Cs2TlAs7 (space group P2_12_12_1, No. 19) by r2SCAN+rVV10 => net magnetic moment μ 0.00 Bohr magnetons per atom
NbBSe (space group P-3m1, No. 164) by r²SCAN => net magnetic moment μ 0.00 Bohr magnetons per atom